## MgRuPtAl [F-43m]
r²SCAN results
absorption cross section per unit volume of a small sphere in water from 400 to 700 nm: 21 μm²/μm³
absorption cross section per unit volume of a small sphere in water from 700 to 1350 nm: 8.1 μm²/μm³

## Cu5 Ni6 Zn1 [Immm]
r²SCAN results
3d-projected electron count per Ni site in the occupied bands: 9.0
nickel 3d band centre (filled states only, Fermi level at zero): -1.48 eV
3d-projected electron count per Cu site in the occupied bands: 9.7
copper 3d band centre (filled states only, Fermi level at zero): -2.95 eV
3d-projected electron count per Zn site in the occupied bands: 10
zinc 3d band centre (filled states only, Fermi level at zero): -7.30 eV